Simulation summary

## niobium metal
PET-MAD-S 1.6 (machine-learned potential) results
bulk modulus: 107 GPa
observed: bulk modulus 170.3 GPa (bcc, polycrystal, 298 K)

## Ni2CuAg3 [Amm2]
EAM (force field) results
bulk modulus: 115 GPa

## MnFe2Co [Imm2]
MEAM (force field) results
bulk modulus: 180 GPa

## TiTaGe2Si2 [C2]
PET-MAD-S 1.6 (machine-learned potential) results
bulk modulus: 144 GPa

## SiGe5C6 [P31m]
DFT-PBEsol results
bulk modulus: 172 GPa

## Sc4AlInN6 [Cmmm]
DFT-PBE results
bulk modulus: 194 GPa

## Sn4Te3S [Pm-3m]
PET-OMat-S (machine-learned potential) results
bulk modulus: 37 GPa

## TiRuIrAl [P4mm]
DFT-r2SCAN results
bulk modulus: 239 GPa

## VTiSi4 [C2/m]
PET-MAD-S 1.6 (machine-learned potential) results
bulk modulus: 144 GPa

## MgCd2Ag3 [P-3m1]
PET-MAD-S 1.6 (machine-learned potential) results
bulk modulus: 71 GPa

## Bi4SbAs3Se6Te6 [Pm]
PET-OMat-S+D3(BJ) (machine-learned potential) results
bulk modulus: 39 GPa

## WMo6 [R-3]
EAM (force field) results
bulk modulus: 277 GPa

## CuInSSe [P3m1]
PET-MAD-S 1.6 (machine-learned potential) results
bulk modulus: 62 GPa

## MnVO4 [Cmmm]
PET-OMat-S (machine-learned potential) results
bulk modulus: 203 GPa

## Ga6N5P [Cm]
DFT-PBEsol results
bulk modulus: 158 GPa

## LaGeSi [I-4m2]
SevenNet-l3i5 (machine-learned potential) results
bulk modulus: 65 GPa

## AgAu4In5 [Pm]
PET-MAD-S 1.6 (machine-learned potential) results
bulk modulus: 57 GPa

## Hf2SnSiO8 [P-1]
MACE-MPA-0 (machine-learned potential) results
bulk modulus: 230 GPa

## Ru [Fm-3m]
DFT-PBE results
bulk modulus: 308 GPa
observed: Ru (P63/mmc): bulk modulus 320.8 GPa (298 K, isothermal)

## Co4HfZrSi4 [P4/mmm]
PET-OMat-S (machine-learned potential) results
bulk modulus: 179 GPa

## BiSbSeTe2 [R3m]
PET-MAD-S 1.6+D3(BJ) (machine-learned potential) results
bulk modulus: 32 GPa

## Ga2PAs [Pmn2_1]
DFT-PBEsol results
bulk modulus: 77 GPa

## Na2LiSbO4 [P-6m2]
MACE-MPA-0 (machine-learned potential) results
bulk modulus: 61 GPa

## CsLiBrCl [P4/nmm]
PET-OMat-S (machine-learned potential) results
bulk modulus: 15 GPa